{"formula": "leucophanite (NaCaBeSi₂O₆F)", "xc": "DFT (r2SCAN)", "avg. Bader charge (Na) [e]": 0.90, "avg. Bader charge (Ca) [e]": 1.66, "avg. Bader charge (Be) [e]": 1.77, "avg. Bader charge (Si) [e]": 3.32, "avg. Bader charge (O) [e]": -1.68, "avg. Bader charge (F) [e]": -0.91}
{"formula": "Sr2MnPt3Ga4", "sg": "P-4m2", "xc": "DFT (r2SCAN)", "E_form [eV atom⁻¹]": -0.79}
{"formula": "Pd₂Pt₈In", "sg": "No. 12", "xc": "DFT (r2SCAN)", "avg. Im ε_inter for λ from 800 to 2500 nm": 79}
{"formula": "TiV2Cu", "sg": "P4mm", "xc": "r2SCAN+SOC", "μ_orb of Ti (spins ∥ c) [Bohr magnetons]": -0.008, "orbital moment of Ti for a-axis magnetisation [Bohr magnetons]": -0.007}
{"formula": "C₈H₂₀N₆S₂", "sg": "No. 9", "xc": "r2SCAN+rVV10 shifted to the HSE06 gap", "long-wavelength limit of the optical refractive index n_∞": 1.69, "ε_∞": 2.87, "n(589 nm)": 1.72, "Δn(λ → ∞)": 0.037, "Δn(589 nm)": 0.038, "Abbe value": 37}
{"formula": "Ce2Ir3Si5", "sg": "Ibam", "xc": "DFT (r2SCAN)", "silicon 3p occupation number per atom": 2.7, "centroid of the occupied Si 3p PDOS (E_F = 0) [eV]": -4.03}
{"formula": "Ca2MgFeO6", "sg": "C2/m", "xc": "r2SCAN+U", "E_form [eV atom⁻¹]": -2.29}
{"formula": "SrLa₂TiN₄", "sg": "No. 63", "xc": "r2SCAN shifted to the HSE06 gap", "refractive index along the a axis at 589 nm": 2.81, "real part of the refractive index for E ∥ b at 589 nm": 2.81, "refractive index n in the crystallographic c direction at λ = 589 nm": 2.86}